Calculated properties

formula, symmetry, system, functional, remark, density of states within about 0.4 eV of the Fermi level [states/eV per atom]
orthorhombic Hf-Co-Al compound Hf2CoAl8, Cmmm, "In substitutional on Al (site 1 of 3), on 1 of 24 sublattice sites", SOGGA, -, 0.379
hexagonal Hf2NiAsP, P6_3/mmc, "Pt substitutional on Ni, on 1 of 6 sublattice sites", HISS, -, 0.160
tetragonal zirconium nickel germanide (ZrNiGe2), P4/nmm, "Ti substitutional on Zr, on 1 of 8 sublattice sites", PBEsol, -, 0.645
tetragonal Ti-Pd compound Ti3Pd5, P4/mmm, -, HISS, -, 0.427
body-centered tetragonal In, -, -, r2SCAN-L, -, 0.512
AuNiBi, F-43m, "Al substituting for Ni, 1 in 8", PBEsol, doubtful, 0.505
tetragonal Mg-Mo-Pd compound Mg2MoPd9, P4/mmm, "neutral vacancy on the Pd sublattice (site 3 of 4), supercell size: 48 atoms", r2SCAN+rVV10, -, 0.701
rhombohedral rhodium palladium telluride (RhPd3Te6), R3, "neutral H interstitial defect, supercell size: 30 atoms", PBEsol, -, 0.522
MgIrZn, Imma, "Au substituting for Ir, 25% Au", r2SCAN, -, 0.401
monoclinic Sr-Pd-Zn compound SrPd2Zn, C2/m, "neutral vacancy on the Zn sublattice (site 2 of 2), supercell size: 36 atoms", rev-vdW-DF2, -, 0.354
PtNi3Si4, P21/m, -, r2SCAN, -, 0.276
antiperovskite Sc3InN, Pm-3m, "C substitutional on N, on 1 of 8 sublattice sites", HSE06, -, 0.369